Computed values

SnF3 (R-3) by r2SCAN+rVV10 -> ρ 4.63 g/cm3, E_coh 4.14 eV per atom
Ru₂Os₄B₇H (P6₃/mmc) by PBEsol -> formation enthalpy -0.26 eV per atom
BaPt2Ge2 (P4/nmm) by r2SCAN -> atomic volume 20.9 A^3/atom
LiSc₃Zn₈ (Pmmm) by r2SCAN+rVV10 -> transport spin polarisation Pt (negative for minority spin) 0.0 %, rms group velocity of electrons at the Fermi energy 4.82 10⁵ m/s, ωp,min over all directions 2.50 eV, ρλ product 15.8 10⁻¹⁶ Ω m², best-axis ρλ product 9.8 10⁻¹⁶ Ω m², (ρλ)_max (worst axis) 34.1 10⁻¹⁶ Ω m²